DFT results

At the r2SCAN level, Ho2CuSi3 (Fmmm) (remark: 4f moments left out) shows a magnetization M of 0.00 Bohr magnetons per atom.

According to r2SCAN, Ni₁₂Hf₂P₇ (P6̄) has a magnetization M of 0.00 Bohr magnetons per atom.

At the r2SCAN level, W₂VB₄ (Immm) shows a magnetization M of 0.00 Bohr magnetons per atom.

At the r2SCAN level, B-type scandium(III) oxide (C2/m) shows a magnetization M of 0.00 Bohr magnetons per atom.

At the PBE0 level, La4RuSi5O18 (P1) shows a magnetization M of 0.00 Bohr magnetons per atom.

According to HSEsol, ReMo₈Sc₁₅O₄₈ (Fmm2) (remark: the magnetic order is undecided) has a magnetization M of 0.06 Bohr magnetons per atom.

At the r2SCAN+rVV10 level, Al₄NiSc₂Ge₂ (I4/mmm) shows a magnetization M of 0.00 Bohr magnetons per atom.

According to r2SCAN, L10 ZnPt has a magnetization M of 0.00 Bohr magnetons per atom.

According to r2SCAN, AuSn2P (R-3m) has a magnetization M of 0.00 Bohr magnetons per atom.

According to r2SCAN, ZnY₂Si₃ (Imm2) has a magnetization M of 0.00 Bohr magnetons per atom.

According to r2SCAN+rVV10, Sc9Al3O2 (P-3m1) has a magnetization M of 0.26 Bohr magnetons per atom.

According to HSE06+D3, SnBeSb₂ (I4̄2d) has a magnetization M of 0.00 Bohr magnetons per atom.

According to HSE06, Magnéli phase V₅O₉ (P1̄) (remark: the magnetic order is undecided) has a magnetization M of 0.50 Bohr magnetons per atom.

According to r2SCAN, KYP₂O₇ (potassium yttrium pyrophosphate) (Cmcm) has a magnetization M of 0.00 Bohr magnetons per atom.

According to r2SCAN, NbSmN₂ (Pnma) (remark: 4f moments left out) has a magnetization M of 0.00 Bohr magnetons per atom.

According to HSE06, enargite-type copper selenophosphate has a magnetization M of 0.00 Bohr magnetons per atom.

According to r2SCAN, Pd₂Ti₃ (P4/mmm) (remark: the magnetic order is undecided) has a magnetization M of 0.10 Bohr magnetons per atom.

According to r2SCAN+rVV10, post-perovskite calcium tin oxide has a magnetization M of 0.00 Bohr magnetons per atom.

According to r2SCAN, PbZrO4 (I41/a) has a magnetization M of 0.00 Bohr magnetons per atom.

At the r2SCAN+rVV10 level, L12 LaSn3 (Pm-3m) shows a magnetization M of 0.00 Bohr magnetons per atom.

At the r2SCAN level, AlNi₅Sc₁₂ (Immm) shows a magnetization M of 0.00 Bohr magnetons per atom.

At the r2SCAN level, CaNi5Sb3 (Cmcm) shows a magnetization M of 0.00 Bohr magnetons per atom.

At the r2SCAN level, In₄Pd₁₇Se₄ (I4/m) shows a magnetization M of 0.00 Bohr magnetons per atom.

According to r2SCAN, SrTiB₂O₆ (R3̄) has a magnetization M of 0.00 Bohr magnetons per atom.